First-principles data

1. Hg2Sb2Te5 (No. 164), P-3m1 order with 43% unlike pairs: LDA (remark: doubtful: it includes the strain energy of another functional's geometry) energy of formation -0.08 eV/atom
2. BiGe2SbS5, 2D form: PBE energy of formation -0.25 eV/atom
3. B1 CdS, started as rocksalt: r2SCAN+rVV10 (remark: doubtful: it includes the strain energy of another functional's geometry) energy of formation -0.77 eV/atom; vs measured: CdS (hexagonal, P63mc): formation enthalpy -161.9 kJ/mol
4. AlTiIn2SbAs3 (No. 8): PBEsol energy of formation -0.14 eV/atom
5. ordered Li0.5Na0.5TaO3 (No. 146): PBEsol energy of formation -2.73 eV/atom
6. BiSn2Au7Ag2 (No. 156): r2SCAN (remark: doubtful: it includes the strain energy of another functional's geometry) energy of formation 0.02 eV/atom
7. NbHfO4 (No. 14): PBE energy of formation -2.91 eV/atom
8. Ge2N2O (No. 36): r2SCAN (remark: doubtful: it includes the strain energy of another functional's geometry) energy of formation -0.63 eV/atom
9. Nb2Ag2O3Se3 (No. 146): WC (remark: doubtful: it includes the strain energy of another functional's geometry) energy of formation -1.13 eV/atom
10. Al3MgB8 (No. 69): LDA (remark: doubtful: it includes the strain energy of another functional's geometry) energy of formation -0.08 eV/atom
11. YHg (Pm-3m): rSCAN (remark: doubtful: it includes the strain energy of another functional's geometry) energy of formation -0.60 eV/atom
12. CrCuAsCl (No. 160): PET-OMat-S (machine-learned potential) energy of formation -0.12 eV/atom
13. ZrCoSi4 (Amm2): PET-OMat-S (machine-learned potential) energy of formation -0.33 eV/atom
14. TlNi3Te3 (No. 176): LDA energy of formation -0.11 eV/atom
15. ordered In0.75Ga0.25P (No. 217): PBEsol energy of formation 0.14 eV/atom
16. CaBa2Si6 (No. 164): PET-OMat-S (machine-learned potential) energy of formation -0.33 eV/atom
17. ordered BaHg0.5Zn0.5O2 (No. 3): MACE-MPA-0 (machine-learned potential) energy of formation -1.84 eV/atom
18. Pb3Si (No. 160): revTPSS (remark: doubtful: it includes the strain energy of another functional's geometry) energy of formation 0.52 eV/atom
19. ordered WS1.5Se0.5 (No. 187), P-6m2 order with 20% unlike pairs: BLYP (remark: doubtful: it includes the strain energy of another functional's geometry) energy of formation -0.74 eV/atom
20. SnHfPb3O7 (No. 107): PBEsol energy of formation -1.88 eV/atom
21. ordered Cd0.4Hg0.6Se0.2Te0.8 (No. 44): PBE energy of formation -0.30 eV/atom
22. ordered Mg0.5Zn2.5As2 (No. 111): PET-OMat-S (machine-learned potential) energy of formation -0.06 eV/atom
23. TiNbGe2 (Cmmm): LAK (remark: doubtful: it includes the strain energy of another functional's geometry) energy of formation -0.27 eV/atom
24. Sn4InCuAu2 (No. 31): rSCAN (remark: doubtful: it includes the strain energy of another functional's geometry) energy of formation 0.00 eV/atom
25. Co6AlP4 (No. 187): SCAN (remark: doubtful: it includes the strain energy of another functional's geometry) energy of formation -0.49 eV/atom
26. ordered Ga0.5Al0.5P (No. 160): LDA energy of formation -0.50 eV/atom
27. MoNbSe2S2 (No. 187): PBE+D3(BJ) energy of formation -0.89 eV/atom
28. InAl2N2As (P3m1): PBEsol energy of formation -0.34 eV/atom
29. ordered Sn0.5Si0.5C (No. 156), P3m1 order with 38% unlike pairs: PBEsol (remark: doubtful: it includes the strain energy of another functional's geometry) energy of formation 0.54 eV/atom
30. tetragonal SrTiO3 (I4/mcm): MACE-MPA-0 (machine-learned potential) energy of formation -3.30 eV/atom; vs measured: SrTiO3 (Pm-3m): formation enthalpy -1672.4 kJ/mol (298 K)
31. V2Se2Te, sheet: PBEsol energy of formation -0.42 eV/atom
32. NbTa2K3Se9 (No. 123): r2SCAN+D3(BJ)-ATM energy of formation -0.93 eV/atom